Measurements on ZnMnCrO4 (I41/amd) find a density of 5180 kg/m³, or 5.18 g/cm³. the zinc manganese chromium oxide ZnMnCrO4 (space group C2/c) was studied in r2SCAN+U, where its theoretical density equals 5.33 g/cm³ and its formation energy ΔEcp relative to the most competing phases equals 10 meV/atom.
Within r2SCAN+rVV10, CsRbSc2Br6 (space group P-6m2) is found to have a theoretical density of 4.15 g/cm³, a formation energy ΔEcp relative to the most competing phases of 3 meV/atom, a cohesion energy of 3.81 eV per atom and a D(EF) of 0.12 per eV per atom.
Within a learned potential, on a structure that the potential relaxed and DFT didn't, Y6Pb5 (space group C2/m) is found to have a mean atomic volume of the structure optimised with a machine-learned potential and not with DFT of 27.67 Å³/atom, a MLIP formation energy (MLIP-relaxed structure, no DFT relaxation) of -0.590 eV per atom and an energy relative to competing phases from a machine-learning potential, on a geometry optimized with the potential but not with DFT of 137 meV/atom.
Within r2SCAN, the Cs-Rb-Au compound Cs2RbAu3 (space group Immm) is found to have a total magnetic moment per atom of 0.00 μ_B/atom.
Within r2SCAN+rVV10, the lead copper oxide PbCuO2 (space group P4/nmm) is found to have a theoretical density of 8.98 g/cm³, a formation energy ΔEcp relative to the most competing phases of 142 meV/atom and a cohesion energy of 4.12 eV per atom.
Within r2SCAN+U, the aluminum chromium oxide AlCrO3 (space group R3c) is found to have an atomic volume of 9.1 Å³/atom.
BeHF (space group P-4) was studied in r2SCAN, where its atomic volume equals 10.2 Å³/atom.
Within r2SCAN+rVV10, the sodium calcium arsenide NaCaAs (space group Pnma) is found to have a bulk modulus of 30 GPa.
molybdenum trifluoride (MoF3) (space group P6_3/mcm) (bands: r2scan) was studied in r2SCAN, where its bandwidth W of the frontier d manifold equals 1.66 eV, its largest transfer integral within the frontier d-band manifold equals 0.388 eV and its energy spread of the frontier d-orbital levels equals 0.06 eV.
the tantalum tungsten carbide TaW4C5 (space group Amm2) was studied in r2SCAN+rVV10, where its heat of formation equals -0.21 eV per atom.
Ti2V2O9 (space group R-3m) was studied in r2SCAN, where its total magnetic moment per atom equals 0.00 μ_B/atom.
Measurements on Co (P63/mmc) find a shear modulus of 79.92 GPa (hcp (A3)) and a Young's modulus of 211 GPa (modulus in tension). hcp Co (space group P63/mmc) was studied in PBE, where its shear modulus equals 105 GPa and its tensile modulus equals 270 GPa.
K2CuAlP2 (space group Ibam) was studied in r2SCAN, where its heat of formation equals -0.56 eV per atom.
TiV2O4 (space group Cmmm) was studied in r2SCAN, where its calculated E_gap equals 0.47 eV.
monoclinic nickel(II) tungstate was studied in r2SCAN, where its theoretical density equals 8.00 g/cm³.
the potassium silver lutetium chloride K2AgLuCl6 (space group Fm-3m) was studied in HSE06, where its atomic volume equals 29.7 Å³/atom.